Calculated properties

Within mBJ, PtSO4 (#82) is found to have an electron band mass of 3.61 mₑ. Within r²SCAN, RbKPdBrCl3 (Pm) is found to have an electron band mass of 1.06 mₑ. Within vdW-DF-cx, GaHgCl (#156) is found to have an electron band mass of 0.30 mₑ. Sn2Sb2Te5 (#164) was studied in r2SCAN+rVV10, where its electron band mass equals 0.09 mₑ. CdSr2P2 (#156) was studied in r²SCAN, where its electron band mass equals 0.09 mₑ. Within vdW-DF3-opt2, double half-Heusler InNi2Ti2Sb (remark: doubtful) is found to have an electron band mass of 0.72 mₑ. Within r2SCAN+D3(BJ), Mg4ZrSnO8 (P2/m) is found to have an electron band mass of 0.49 mₑ. GaAlSe3 (Cc) was studied in PBEsol, where its electron band mass equals 0.17 mₑ. ordered LiIn0.5Ga0.5Te2 (#121) was studied in r²SCAN (remark: doubtful), where its electron band mass equals 0.16 mₑ. Sn3Mg5Se8 (#166) was studied in r²SCAN, where its electron band mass equals 0.23 mₑ. CdKP (#129) was studied in mBJ, where its electron band mass equals 0.32 mₑ. Within PBEsol, BeCdZn2Te4 (P-4m2) is found to have an electron band mass of 0.11 mₑ. Within PBEsol, Fr5HCl4 (#87) is found to have an electron band mass of 0.64 mₑ. Within HSE06, AlAuS2 (#166) is found to have an electron band mass of 0.31 mₑ. Within r²SCAN, AgNa2K3Te3 (#38) is found to have an electron band mass of 0.20 mₑ. Ba3Sb2 (P-3m1) was studied in PBEsol (remark: doubtful: the gap is so narrow that the bands may be inverted), where its electron band mass equals 0.39 mₑ. Within r2SCAN+rVV10, In4AlP4Sb (Imm2) is found to have an electron band mass of 0.09 mₑ. Within vdW-DF3-opt1, ZrCaO3 (#148) is found to have an electron band mass of 1.91 mₑ. Within SCAN+rVV10, Zn2SnTl2Te4 (#12) is found to have an electron band mass of 0.22 mₑ. Within rSCAN, ordered Sr0.8Ca0.2S (#139) (remark: doubtful) is found to have an electron band mass of 0.42 mₑ. Within r²SCAN, AuRhO2 (R-3m) is found to have an electron band mass of 0.54 mₑ. ordered RbLi2P0.5Sb0.5 (#25) was studied in r²SCAN, where its electron band mass equals 0.28 mₑ. Within HSE06, AlLiCs2Cl6 (#225) is found to have an electron band mass of 0.49 mₑ. Al4Sb3As (P21) was studied in r2SCAN+D4 (remark: doubtful: the gap is so narrow that the bands may be inverted), where its electron band mass equals 0.06 mₑ.